Sr<sub>3</sub>PBr<sub>3</sub> [I4<sub>1</sub>32] was studied in r²SCAN+rVV10 shifted to the HSE06 gap, where its refractive index extrapolated to infinite wavelength equals 2.00, its ε<sub>∞</sub> equals 4.00, its optical constant n at 589 nm equals 2.12, its energy at which direct absorption first reaches 1 per micrometre equals 2.82 eV, its calculated offset of the absorption onset above the band gap equals 0.11 eV and its energy at which direct absorption first reaches 10 per micrometre equals 3.22 eV. Within r²SCAN+rVV10 shifted to the HSE06 gap, Rb<sub>3</sub>CeDy<sub>2</sub>S<sub>6</sub> [C2/m] is found to have a refractive index extrapolated to infinite wavelength of 2.00, an ε<sub>∞</sub> of 3.99, an optical constant n at 589 nm of 2.05, a birefringence Δn at long wavelengths of 0.076, a Δn(589 nm) of 0.088 and an Abbe number of 27. TlUO<sub>3</sub>F [P2<sub>1</sub>/m] was studied in r²SCAN shifted to the HSE06 gap, where its refractive index extrapolated to infinite wavelength equals 2.07, its ε<sub>∞</sub> equals 4.29, its optical constant n at 589 nm equals 2.14, its birefringence Δn at long wavelengths equals 0.152, its Δn(589 nm) equals 0.136 and its Abbe number equals 20. Within r²SCAN+rVV10 shifted to the HSE06 gap, C<sub>14</sub>H<sub>6</sub>CoKN<sub>2</sub>O<sub>8</sub> [I4<sub>1</sub>/a] is found to have a refractive index extrapolated to infinite wavelength of 1.82, an ε<sub>∞</sub> of 3.30, an optical constant n at 589 nm of 1.86, a birefringence Δn at long wavelengths of 0.153, a Δn(589 nm) of 0.167 and an Abbe number of 26. Na3VBr6 [C2] was studied in r²SCAN+U+rVV10 shifted to the HSE06 gap, where its refractive index extrapolated to infinite wavelength equals 1.80, its ε<sub>∞</sub> equals 3.25, its optical constant n at 589 nm equals 1.86, its birefringence Δn at long wavelengths equals 0.006, its Δn(589 nm) equals 0.005 and its Abbe number equals 15. CsRbK2I4 [P2/m] was studied in r²SCAN+rVV10 shifted to the HSE06 gap, where its refractive index extrapolated to infinite wavelength equals 1.71, its ε<sub>∞</sub> equals 2.94, its optical constant n at 589 nm equals 1.75, its birefringence Δn at long wavelengths equals 0.003, its Δn(589 nm) equals 0.004 and its Abbe number equals 27. Within r²SCAN+U+rVV10 shifted to the HSE06 gap, NaTlMnBr<sub>4</sub> [P2<sub>1</sub>/m] is found to have a refractive index extrapolated to infinite wavelength of 1.91, an ε<sub>∞</sub> of 3.65, an optical constant n at 589 nm of 1.97, a birefringence Δn at long wavelengths of 0.079, a Δn(589 nm) of 0.091 and an Abbe number of 22. Within r²SCAN+rVV10 shifted to the HSE06 gap, Ta<sub>2</sub>O<sub>3</sub>(SeO<sub>4</sub>)<sub>2</sub> [R-3m] is found to have a refractive index extrapolated to infinite wavelength of 1.91, an ε<sub>∞</sub> of 3.66, an optical constant n at 589 nm of 1.96, a birefringence Δn at long wavelengths of 0.017, a Δn(589 nm) of 0.027 and an Abbe number of 29. UIn2SrCl8 [Pmmm, orthorhombic] was studied in r²SCAN+rVV10 shifted to the HSE06 gap, where its refractive index extrapolated to infinite wavelength equals 2.06, its ε<sub>∞</sub> equals 4.24, its optical constant n at 589 nm equals 2.04, its birefringence Δn at long wavelengths equals 0.085, its Δn(589 nm) equals 0.423 and its energy at which direct absorption first reaches 1 per micrometre equals 1.52 eV. TlTi<sub>2</sub>Cl<sub>6</sub> [C2/m] was studied in r²SCAN+U+rVV10 shifted to the HSE06 gap, where its refractive index extrapolated to infinite wavelength equals 2.20, its ε<sub>∞</sub> equals 4.82, its optical constant n at 589 nm equals 1.76, its birefringence Δn at long wavelengths equals 0.796, its Δn(589 nm) equals 0.645 and its energy at which direct absorption first reaches 1 per micrometre equals 0.99 eV. Ca10Al3Ti4Ta3Si10O50 [P-1] was studied in r²SCAN shifted to the HSE06 gap, where its refractive index extrapolated to infinite wavelength equals 1.85, its ε<sub>∞</sub> equals 3.43, its optical constant n at 589 nm equals 1.88, its birefringence Δn at long wavelengths equals 0.106, its Δn(589 nm) equals 0.120 and its Abbe number equals 36. KPO<sub>2</sub>NH [R-3] was studied in r²SCAN shifted to the HSE06 gap, where its refractive index extrapolated to infinite wavelength equals 1.59, its ε<sub>∞</sub> equals 2.54, its optical constant n at 589 nm equals 1.61, its birefringence Δn at long wavelengths equals 0.029, its Δn(589 nm) equals 0.030 and its Abbe number equals 73.